Calculated properties

- ordered In0.25Al0.75P (P-43m, #215), interstitial B, an ordered alloy: DD-RSH-CAM (remark: a lower state may be missing; this method missed its lab check) (+3/+1) transition level above the valence band 0.55 eV, (+3/+1) transition level below the conduction band 2.00 eV
- diamond cubic Si (Fd-3m), Pt on Si's site next to interstitial O, in its lowest form at each charge: DD-r2SCAN (0/-1) acceptor level above the valence band 0.89 eV, pressure derivative of the (0/-1) level position above the valence-band maximum 3 meV/GPa, pressure dependence of the (0/-1) level depth below EC, d(EC − ET)/dP -20 meV/GPa